We ran WC on Ga2AlP2As (space group I-4m2) (remark: without LO-TO splitting) and found that its highest zone-center phonon frequency is 432 cm-1.

When Hf4InB2P (space group P-6m2) is calculated with DFT (PBEsol) (remark: without LO-TO splitting), the highest zone-center phonon frequency is 568 cm-1.

When Rb2SCl6 (space group Fm-3m) (uniaxial strain ∥ [111]: +1%) is calculated with PBEsol+D3(BJ) (remark: without LO-TO splitting), the highest zone-center phonon frequency is 360 cm-1.

We ran DFT (PBEsol) on Ba2Rh2Si (space group R-3m) (remark: without LO-TO splitting) and found that its highest zone-center phonon frequency is 324 cm-1.